Compound; Symmetry; Case; Theory; Result
FeIr5; Cmmm, no. 65; under uniaxial strain of -1.2% in the [100] direction; r2SCAN meta-GGA; "longest distance from Fe to its first shell of neighbours 2.695 Å; mean transverse strain 0.398 %"
LiFeF4; Cmmm; -0.8% uniaxial strain along [100]; HSE06 hybrid DFT; "longest distance from Fe to its first shell of neighbours 1.984 Å; mean transverse strain 0.168 %"
FeAl; Imma; +2% biaxial strain in the (001) plane; r2SCAN meta-GGA; "longest distance from Fe to its first shell of neighbours 3.197 Å; strain normal to the (001) plane -1.157 %"
Ta4Nb4MnFe; Cmmm; -; r2SCAN meta-GGA; longest distance from Fe to its first shell of neighbours 2.699 Å
Fe3Ga; Immm, no. 71; under uniaxial strain of +1% in the [010] direction; r2SCAN meta-GGA; "longest distance from Fe to its first shell of neighbours 3.042 Å; mean transverse strain -0.311 %"
RbFeSe2; C2/c; +0.8% biaxial strain in the (010) plane; HSE06 hybrid DFT; "longest distance from Fe to its first shell of neighbours 2.389 Å; strain normal to the (010) plane -0.516 %"
Fe2O5Sr3; Immm, no. 71; -; r2SCAN meta-GGA; longest distance from Fe to its first shell of neighbours 1.989 Å